Computed values

compound & symmetry & method & result \\
\hline
AgHfIn & Pmmn, No. 59 & r²SCAN & plasma frequency 4.18 eV; Fermi velocity v_F (rms) 4.76 ×10⁵ m/s; figure of merit ρ_0λ 14.4 ×10⁻¹⁶ Ω m²; lowest plasma frequency ω_p 3.54 eV; maximum plasma energy ħω_p 4.50 eV; ρλ product along the best axis 12.2 ×10⁻¹⁶ Ω m² \\
DySn6V6 & P6/mmm, No. 191 & r²SCAN & plasma frequency 1.91 eV; Fermi velocity v_F (rms) 3.05 ×10⁵ m/s; figure of merit ρ_0λ 44.3 ×10⁻¹⁶ Ω m²; lowest plasma frequency ω_p 1.63 eV; maximum plasma energy ħω_p 2.04 eV; ρλ product along the best axis 39.9 ×10⁻¹⁶ Ω m² \\
AgY4 & I4/m, No. 87 & r²SCAN & plasma frequency 1.70 eV; Fermi velocity v_F (rms) 1.86 ×10⁵ m/s; figure of merit ρ_0λ 37.1 ×10⁻¹⁶ Ω m²; lowest plasma frequency ω_p 1.57 eV; maximum plasma energy ħω_p 1.94 eV; ρλ product along the best axis 30.3 ×10⁻¹⁶ Ω m² \\
Ni2Sc3Zr & Pmc21, No. 26 & r²SCAN & plasma frequency 2.39 eV; Fermi velocity v_F (rms) 2.05 ×10⁵ m/s; figure of merit ρ_0λ 19.1 ×10⁻¹⁶ Ω m²; lowest plasma frequency ω_p 2.13 eV; maximum plasma energy ħω_p 2.80 eV; ρλ product along the best axis 13.6 ×10⁻¹⁶ Ω m² \\
U3ZrC4 & P2/c & r²SCAN & plasma frequency 2.24 eV; Fermi velocity v_F (rms) 2.04 ×10⁵ m/s; figure of merit ρ_0λ 22.4 ×10⁻¹⁶ Ω m²; lowest plasma frequency ω_p 1.86 eV; maximum plasma energy ħω_p 2.49 eV; ρλ product along the best axis 18.3 ×10⁻¹⁶ Ω m² \\
InRh3 & I4/mmm, No. 139 & r²SCAN & plasma frequency 2.65 eV; Fermi velocity v_F (rms) 2.33 ×10⁵ m/s; figure of merit ρ_0λ 21.0 ×10⁻¹⁶ Ω m²; lowest plasma frequency ω_p 2.62 eV; maximum plasma energy ħω_p 2.71 eV; ρλ product along the best axis 20.3 ×10⁻¹⁶ Ω m² \\
BaPd2Ge & Cmcm & r²SCAN & plasma frequency 3.81 eV; Fermi velocity v_F (rms) 5.74 ×10⁵ m/s; figure of merit ρ_0λ 21.6 ×10⁻¹⁶ Ω m²; lowest plasma frequency ω_p 1.32 eV; maximum plasma energy ħω_p 4.70 eV; ρλ product along the best axis 14.6 ×10⁻¹⁶ Ω m² \\
AuLa2Rh4Sb3 & P-4m2, No. 115 & r²SCAN & plasma frequency 3.08 eV; Fermi velocity v_F (rms) 4.26 ×10⁵ m/s; figure of merit ρ_0λ 24.0 ×10⁻¹⁶ Ω m²; lowest plasma frequency ω_p 2.15 eV; maximum plasma energy ħω_p 3.45 eV; ρλ product along the best axis 18.6 ×10⁻¹⁶ Ω m² \\
CuGa2In & Cmcm, No. 63 & r²SCAN & plasma frequency 8.13 eV; Fermi velocity v_F (rms) 11.2 ×10⁵ m/s; figure of merit ρ_0λ 8.94 ×10⁻¹⁶ Ω m²; lowest plasma frequency ω_p 7.42 eV; maximum plasma energy ħω_p 8.80 eV; ρλ product along the best axis 7.85 ×10⁻¹⁶ Ω m² \\
FeIr3Ru & C2/m, No. 12 & r²SCAN & plasma frequency 4.03 eV; Fermi velocity v_F (rms) 3.29 ×10⁵ m/s; figure of merit ρ_0λ 10.8 ×10⁻¹⁶ Ω m²; lowest plasma frequency ω_p 2.41 eV; maximum plasma energy ħω_p 5.81 eV; ρλ product along the best axis 5.69 ×10⁻¹⁶ Ω m² \\
CaCr2P2 & I4/mmm, No. 139 & r²SCAN & plasma frequency 3.37 eV; Fermi velocity v_F (rms) 4.16 ×10⁵ m/s; figure of merit ρ_0λ 18.4 ×10⁻¹⁶ Ω m²; lowest plasma frequency ω_p 1.97 eV; maximum plasma energy ħω_p 3.88 eV; ρλ product along the best axis 13.8 ×10⁻¹⁶ Ω m² \\
Ti2C & Fd-3m & r²SCAN & plasma frequency 2.59 eV; Fermi velocity v_F (rms) 3.00 ×10⁵ m/s; figure of merit ρ_0λ 25.3 ×10⁻¹⁶ Ω m² \\